Computed values

P on In's site next to Si on In's site in zinc-blende InP (F-43m) (charge +1, Cs symmetry) was studied in r2SCAN (remark: the defect has a further local mode, which wasn't calculated; further local modes may be missing), where its ⟨d(Si–P)⟩ (defect Si, 2 neighbors, 64-site cell, 1 k-point) equals 2.253 Å, its average P–P bond length over 3 bonds to the defect P in a 64-site supercell with one k-point equals 2.290 Å and its total spin moment m$_{spin}$ equals 0 Bohr magnetons.